Crystal & Space group & Case & Functional & Remark & Result \\
\hline
InAs & F-43m, #216 & under equibiaxial tensile strain in the (100) plane, relaxed along the normal & DFT-r2SCAN & - & strain energy at 22% biaxial strain 382.2 meV/atom \\
Ru & P63/mmc, #194 & ordered alloy with Ag on 1 of 16 Ru sites, Ru15Ag (P-6m2), uncharged cell, stretched in the [0001] direction with all other strains free to relax & DFT-r2SCAN & run without spin, though a magnetic state lies lower at the highest stress & stored elastic energy at 1% elongation 2.1 meV/atom; stored elastic energy at 2.5% elongation 12.8 meV/atom; stored elastic energy at 5% elongation 48.4 meV/atom; stored elastic energy at 7.5% elongation 101.1 meV/atom; stored elastic energy at 8.8% elongation 131.4 meV/atom; stored elastic energy at 10% elongation 162.9 meV/atom \\
TiN & Fm-3m, #225 & ordered alloy with Cu on 1 of 8 Ti sites, Ti7CuN8 (R3m), uncharged cell, stretched in the [100] direction with all other strains free to relax & DFT-r2SCAN & the cell distorts with no load, and only one orientation of that was followed & stored elastic energy at 1% elongation 1.0 meV/atom; stored elastic energy at 2.5% elongation 6.2 meV/atom; stored elastic energy at 5% elongation 23.4 meV/atom; stored elastic energy at 6.2% elongation 35.0 meV/atom; stored elastic energy at 7.5% elongation 47.9 meV/atom; stored elastic energy at 8.8% elongation 61.4 meV/atom \\
GeTe & R3m & polar rhombohedral structure, in biaxial tension in (0001), equal strains in the plane, free along its normal & DFT-r2SCAN & - & strain energy at 0.8% biaxial strain 1.1 meV/atom; strain energy at 2% biaxial strain 6.3 meV/atom \\